First-principles data

crystal	system	theory	remark	activation barrier relative to the adsorbed state [eV]	TS energy relative to separated reactants [eV]	overall energy barrier, desorption included (largest energy rise from any state to any later state) [eV]
SiO$_2$(101) (α-cristobalite) with a surface hydroxyl density of 4.9 nm⁻² in the form of single silanols	etch step (*NH)(*O)2SiF + HF(g) + NH3(g) → (*O)2SiF2···*NH2 + NH3(g) (HF adding across the Si-N back bond, with NH3 as the proton's relay; NH in place of one of the site's O neighbours), 1.63 nm² surface cell	ωB97M-V//r²SCAN+rVV10 with a CCSD(T) cluster correction	r2SCAN+rVV10 missed its lab check on barriers; a higher saddle may lie on the way; the saddle covers only a later part of the step	0.56	-0.72	0.83